compound; symmetry; case; functional; remark; result
SrNi2Si2; #139; (101) facet, 11.2 Å film; LDA; -; density of states within about 0.2 eV of the Fermi level 0.634 states/eV per atom
VNi5; #12; (110) facet, 12.5 Å film; PBEsol; -; density of states within about 0.2 eV of the Fermi level 1.077 states/eV per atom
Pt2CuIn; #139; -; LDA; -; "density of states within about 0.2 eV of the Fermi level 0.281 states/eV per atom; mean Fermi velocity 9.439 10⁵ m/s"
CaPtAuAl2; P4/nmm; (100) surface, 8.6 Å film; MVS; doubtful; density of states within about 0.2 eV of the Fermi level 0.528 states/eV per atom